{"formula": "Cs2Ca2BiSb", "sg": "P4mm, tetragonal", "xc": "r2SCAN+rVV10", "G [GPa]": 9, "Young modulus [GPa]": 23}
{"formula": "VMoC", "sg": "Pna21, orthorhombic", "xc": "GGA-PBEsol", "G [GPa]": 153, "Young modulus [GPa]": 391}
{"formula": "KMgAl3TiSi2O12", "sg": "C2, monoclinic", "xc": "r²SCAN", "G [GPa]": 40, "Young modulus [GPa]": 101}
{"formula": "Ti2MnFe2Si", "sg": "Cmcm, orthorhombic", "xc": "r²SCAN", "G [GPa]": 105, "Young modulus [GPa]": 255}